DFT results

Within PBEsol+SOC, the tantalum vanadium germanide TaVGe [P-62m] is found to have a density of states within about 0.2 eV of the Fermi level of 0.752 states/eV per atom, a largest spin moment on one atom of 0.909 μB and a largest orbital moment on one atom, in size of 0.016 μB.
Within MS-B86bl, Ni4PtAl3 intermetallic [P4/mmm] is found to have a density of states within about 0.2 eV of the Fermi level of 0.437 states/eV per atom.
Within DFT-r2SCAN, MoCr5AlGa intermetallic [Pmm2] is found to have a longest distance from Al to its first shell of neighbours of 2.643 Å.
Within mBEEF, the iridium germanide Ir2Ge3 [C2/c] (remark: doubtful: it includes the strain energy of another functional's geometry) is found to have a formation energy of -0.31 eV per atom.
Ga3AlSe3S [P3m1] (under 3 GPa) was studied in vdW-DF2, where its computed smallest direct gap equals 1.302 eV.
Within MEAM (force field), MnFe6Co intermetallic [Pmm2] is found to have a shear modulus (Hill average) of 79.16 GPa, a Young's modulus (Hill average) of 206.9 GPa, a Poisson's ratio (Hill average) of 0.307, a longitudinal speed of sound in a polycrystal of 5.975 km/s, a transverse speed of sound in a polycrystal of 3.154 km/s and an elastic Debye temperature of 462.3 K.
CsLiO8BrCl [R3m] was studied in DFT (LDA), where its formation energy equals -0.74 eV per atom.
ScNaS2O8 [C2/m] was studied in DFT-HSE06, where its onset of strong absorption (10 per μm) equals 6.683 eV, its reflectance at 589 nm equals 5.380 %, its refractive index at 589 nm equals 1.604, its extinction coefficient at 589 nm equals 0.000, its refractive index at 193 nm equals 1.946 and its extinction coefficient at 193 nm equals 0.035. When ScNaS2O8 (β) is measured, the refractive index is 1.565 (single crystal, at 589 nm, least principal value).